Formula; Symmetry; System; Theory; Remark; Result
Cs2MgCdAs2; P-4m2; -; PBEsol+D3(BJ); -; volume per atom 28 Å³ per atom
LaSc2Mg3; P4/mmm; -; r2SCAN meta-GGA; -; formation energy -0.1 eV/atom
MnN; P-62m; -; DFT-LDA; doubtful; volume per atom 8 Å³ per atom
BeZnGe2As4; I-4; applied [100]–[001] shear of +2.25%; PBEsol+D3(BJ); -; calculated min. direct gap 0.638 eV
Y2Cu3Zn; Cm; -; HSE06 hybrid DFT; -; calculated band-gap energy 0.0 eV
RaAu2I6; I4/mmm; -; GGA-PBEsol; -; formation energy -0.8 eV/atom
BaYAgSe3; Cmcm; -; HSE06 hybrid DFT; -; calculated band-gap energy 2.1 eV
CrRh4; I4/m; -; SevenNet-0 (machine-learned potential); -; volume per atom 14 Å³ per atom